SevenNet-l3i5 (machine-learned potential) run on ScInSe2 [#160] finished: frequency of the lowest Γ-point optical mode (negative values denote imaginary frequencies) = 17.64 cm^-1
HSE06 run on MgC2 [C2/m] finished: frequency of the lowest Γ-point optical mode (negative values denote imaginary frequencies) = 152.8 cm^-1
rVV10 run on SnSTe [#186], uniaxial strain ε = +1% along [1-100] finished: frequency of the lowest Γ-point optical mode (negative values denote imaginary frequencies) = 24.62 cm^-1
PBEsol run on Zr2VFe3 [#166] finished: frequency of the lowest Γ-point optical mode (negative values denote imaginary frequencies) = 139.2 cm^-1